First-principles data

crystal & symmetry & functional & Cd 4d electron count per atom (filled states) & centroid of the occupied Cd 4d PDOS (E_VBM = 0) [eV] & Hf 5d electron count per atom (filled states) & centroid of the occupied Hf 5d PDOS (E_VBM = 0) [eV] & B 2p electron count per atom (filled states) & centroid of the occupied B 2p PDOS (E_VBM = 0) [eV] \\
\hline
Sr6CdHf(BO3)6 & R-3 & DFT (r2SCAN) & 9.9 & -5.99 & 1.8 & -4.07 & 1.0 & -4.06 \\